Simulation summary

crystal & space group & system & functional & remark & result \\
\hline
Cu & No. 225 & unsupported 0.21-nm-thick nanosheet with (111) faces, made, 1 ML, T = 300 K, I ∥ [10$\bar{1}$] & DFT-r2SCAN & not checked against measurements & G$_{ball}$/W (ΔE$_{F}$ = -0.2 eV) 3.50 G₀/nm; G$_{ball}$/W (ΔE$_{F}$ = -0.1 eV) 3.54 G₀/nm; G$_{ball}$/W (ΔE$_{F}$ = +0.1 eV) 3.62 G₀/nm; G$_{ball}$/W (ΔE$_{F}$ = +0.2 eV) 3.65 G₀/nm \\
Os & No. 194 & unsupported 0.47-nm-thick nanosheet with (10$\bar{1}$0) faces, made, 4 atomic planes, top and bottom Os-terminated and truncated 0.79 Å above the next plane, [0001] transport at 300 K & RPBE on rescaled r²SCAN geometries & not checked against measurements & width-normalized ballistic conductance 9.82 G₀/nm; ballistic conductance normalised to cross-sectional area 1.59 ×10¹⁵ S/m²; Sharvin conductance per unit area relative to the bulk value 1.12; conductivity relative to bulk at the same constant relaxation time 0.752 \\
Au & Fm-3m & free-standing 3.06 nm thick (110) film, 21 atomic layers, 300 K, current along [1-10] & PBEsol on rescaled r²SCAN geometries & not checked against measurements & G$_{ball}$/W (ΔE$_{F}$ = -0.2 eV) 33.8 G₀/nm; G$_{ball}$/W (ΔE$_{F}$ = -0.1 eV) 34.8 G₀/nm; G$_{ball}$/W (ΔE$_{F}$ = +0.1 eV) 36.2 G₀/nm; G$_{ball}$/W (ΔE$_{F}$ = +0.2 eV) 35.9 G₀/nm \\
NiSi & Pnma & free-standing 1.17 nm thick (010) film, 7 atomic layers, 300 K, current along [001] & PBEsol on rescaled r²SCAN geometries & not checked against measurements & width-normalized ballistic conductance 6.87 G₀/nm; ballistic conductance normalised to cross-sectional area 0.457 ×10¹⁵ S/m²; Sharvin conductance per unit area relative to the bulk value 0.894; conductivity relative to bulk at the same constant relaxation time 0.591 \\
Ru & No. 194 & unsupported 2.35-nm-thick nanosheet with (0001) faces, made, at 300 K, for charge transport in the [1$\bar{1}$00] direction in a slab of 11 atomic planes & PBEsol on rescaled r²SCAN geometries & not checked against measurements & G$_{ball}$/W (ΔE$_{F}$ = -0.2 eV) 44.2 G₀/nm; G$_{ball}$/W (ΔE$_{F}$ = -0.1 eV) 44.0 G₀/nm; G$_{ball}$/W (ΔE$_{F}$ = +0.1 eV) 47.8 G₀/nm; G$_{ball}$/W (ΔE$_{F}$ = +0.2 eV) 47.9 G₀/nm \\
Pt-Al compound PtAl & No. 198 & unsupported 0.24-nm-thick nanosheet with (100) faces, made, slab of 2 atomic layers ending in Al/Pt on each side, both truncated 0.92 Å above the next Al/Pt plane, 300 K, current flow along the in-plane <100> axis of lower conductance & DFT-r2SCAN & not checked against measurements & width-normalized ballistic conductance 4.03 G₀/nm; ballistic conductance normalised to cross-sectional area 1.28 ×10¹⁵ S/m²; Sharvin conductance per unit area relative to the bulk value 6.34; conductivity relative to bulk at the same constant relaxation time 10.2 \\
Mo & No. 229 & unsupported 0.91-nm-thick nanosheet with (111) faces, made, at 300 K, for charge transport in the [10$\bar{1}$] direction in a slab of 10 atomic planes & DFT-r2SCAN & not checked against measurements & width-normalized ballistic conductance 6.29 G₀/nm; ballistic conductance normalised to cross-sectional area 0.536 ×10¹⁵ S/m²; Sharvin conductance per unit area relative to the bulk value 0.466; conductivity relative to bulk at the same constant relaxation time 0.182 \\
Ru-Al compound RuAl & No. 221 & unsupported 0.21-nm-thick nanosheet with (110) faces, made, 1 ML, T = 300 K, I ∥ [1$\bar{1}$0] & PBEsol on rescaled r²SCAN geometries & not checked against measurements & G$_{ball}$/W (ΔE$_{F}$ = -0.2 eV) 5.34 G₀/nm; G$_{ball}$/W (ΔE$_{F}$ = -0.1 eV) 5.16 G₀/nm; G$_{ball}$/W (ΔE$_{F}$ = +0.1 eV) 4.70 G₀/nm; G$_{ball}$/W (ΔE$_{F}$ = +0.2 eV) 4.39 G₀/nm \\
IrAl & Pm-3m & free-standing 1.48 nm thick (110) film, 7 atomic layers, 300 K, current along [1-10] & PBEsol on rescaled r²SCAN geometries & not checked against measurements & width-normalized ballistic conductance 6.80 G₀/nm; ballistic conductance normalised to cross-sectional area 0.356 ×10¹⁵ S/m²; Sharvin conductance per unit area relative to the bulk value 1.11; conductivity relative to bulk at the same constant relaxation time 1.01 \\
CoSi (cobalt silicide) & No. 198 & unsupported 0.66-nm-thick nanosheet with (100) faces, made, 12-atomic-layer slab, both sides Co/Si-terminated and cleaved 0.87 Å above the next Co/Si plane, top side covered by an ordered N overlayer (5.2 atoms nm⁻²), at 300 K, current parallel to the less conductive in-plane <100> axis & RPBE on rescaled r²SCAN geometries & not checked against measurements; functionals differ widely on its moments; very sensitive to the Fermi level & G$_{ball}$/W (ΔE$_{F}$ = -0.2 eV) 1.70 G₀/nm; G$_{ball}$/W (ΔE$_{F}$ = -0.1 eV) 1.89 G₀/nm; G$_{ball}$/W (ΔE$_{F}$ = +0.1 eV) 2.71 G₀/nm; G$_{ball}$/W (ΔE$_{F}$ = +0.2 eV) 2.93 G₀/nm \\
Nb & No. 229 & unsupported 1.41-nm-thick nanosheet with (110) faces, made, at 300 K, for charge transport in the [1$\bar{1}$$\bar{1}$] direction in a slab of 6 atomic planes & PBEsol on rescaled r²SCAN geometries & not checked against measurements & G$_{ball}$/W (ΔE$_{F}$ = -0.2 eV) 28.5 G₀/nm; G$_{ball}$/W (ΔE$_{F}$ = -0.1 eV) 26.7 G₀/nm; G$_{ball}$/W (ΔE$_{F}$ = +0.1 eV) 24.2 G₀/nm; G$_{ball}$/W (ΔE$_{F}$ = +0.2 eV) 23.4 G₀/nm \\
MoP & P-6m2 & free-standing 1.75 nm thick (0001) film, 11 atomic layers, both faces Mo-terminated, with 5.5 H atoms/nm² adsorbed in an ordered layer on the top face, 300 K, current along [11-20] & DFT-r2SCAN & not checked against measurements & G$_{ball}$/W (ΔE$_{F}$ = -0.2 eV) 11.5 G₀/nm; G$_{ball}$/W (ΔE$_{F}$ = -0.1 eV) 11.2 G₀/nm; G$_{ball}$/W (ΔE$_{F}$ = +0.1 eV) 11.4 G₀/nm; G$_{ball}$/W (ΔE$_{F}$ = +0.2 eV) 12.3 G₀/nm \\
Co & No. 225 & unsupported 0.49-nm-thick nanosheet with (110) faces, made, at 300 K, for charge transport in the [1$\bar{1}$0] direction in a slab of 4 atomic planes & r²SCAN on rescaled PBEsol geometries & not checked against measurements & width-normalized ballistic conductance 8.80 G₀/nm; ballistic conductance normalised to cross-sectional area 1.37 ×10¹⁵ S/m²; Sharvin conductance per unit area relative to the bulk value 1.06; conductivity relative to bulk at the same constant relaxation time 0.945; majority-spin fraction of the ballistic conductance 48 % \\
NbAs & I41md & free-standing 0.52 nm thick (100) film, 3 atomic layers, 300 K, current along [001] & PBEsol on rescaled r²SCAN geometries & not checked against measurements & G$_{ball}$/W (ΔE$_{F}$ = -0.2 eV) 1.57 G₀/nm; G$_{ball}$/W (ΔE$_{F}$ = -0.1 eV) 1.80 G₀/nm; G$_{ball}$/W (ΔE$_{F}$ = +0.1 eV) 1.48 G₀/nm; G$_{ball}$/W (ΔE$_{F}$ = +0.2 eV) 1.55 G₀/nm \\
PtSi & Pnma & free-standing 0.56 nm thick (100) film, 8 atomic layers, both faces Si-terminated and cut 0.96 Å above the next Pt layer, 300 K, current along [010] & DFT-r2SCAN & not checked against measurements & width-normalized ballistic conductance 5.64 G₀/nm; ballistic conductance normalised to cross-sectional area 0.779 ×10¹⁵ S/m²; Sharvin conductance per unit area relative to the bulk value 1.81; conductivity relative to bulk at the same constant relaxation time 1.38 \\
Al-Ti compound Al$_{3}$Ti & No. 139 & unsupported 1.14-nm-thick nanosheet with (112) faces, made, D022 structure, 5 atomic layers, 300 K, current along [1-10] & DFT-r2SCAN & not checked against measurements; magnetic here, unlike the bulk, perhaps spuriously; functionals differ widely on its moments & G$_{ball}$/W (ΔE$_{F}$ = -0.2 eV) 5.90 G₀/nm; G$_{ball}$/W (ΔE$_{F}$ = -0.1 eV) 5.52 G₀/nm; G$_{ball}$/W (ΔE$_{F}$ = +0.1 eV) 4.74 G₀/nm; G$_{ball}$/W (ΔE$_{F}$ = +0.2 eV) 5.04 G₀/nm \\